DFT results

corundum (alumina), F-F pair (F_O–F_O), charge -1, spin 1/2, about C1 symmetry, nucleus: O with 3 Al at 1.82 to 1.89 Å, 2.45 Å from the atom with the most spin | HSE (remark: this charge is never the stable one) | isotropic ¹⁷O hyperfine constant A_iso -77.6 MHz | anisotropic ¹⁷O hyperfine coupling constant b (A∥ = a + 2b) -6.15 MHz | ¹⁷O quadrupole coupling constant 3.10 MHz | nuclear quadrupole coupling asymmetry η 0.25 | Voronoi spin population of the atom 0.048 electrons | spin-up minus spin-down s occupation in the atom's PAW sphere 0.008 electrons
baddeleyite-type hafnium oxide, Si-W pair (Si_Hf–W_Hf), charge -1, spin 1/2, about C1 symmetry, nucleus: O with 1 W at 2.06 Å and 2 Hf at 2.09 to 2.14 Å, 2.06 Å from the atom with the most spin | r2SCAN on HSE06 geometries (remark: may be spin-contaminated; in a test radical the isotropic part was over 25% off the all-electron value) | isotropic ¹⁷O hyperfine constant A_iso 47.4 MHz | anisotropic ¹⁷O hyperfine coupling constant b (A∥ = a + 2b) 5.90 MHz
baddeleyite (zirconia), Ag-for-Zr substitution, charge 0, spin 1/2, about C1 symmetry, nucleus: O with 3 Zr at 2.08 to 2.18 Å, 2.7 Å from the atom with the most spin | r2SCAN on HSE06 geometries (remark: a lower, rearranged state exists; in a test radical the isotropic part was over 25% off the all-electron value) | isotropic ¹⁷O hyperfine constant A_iso -5.00 MHz | anisotropic ¹⁷O hyperfine coupling constant b (A∥ = a + 2b) -5.12 MHz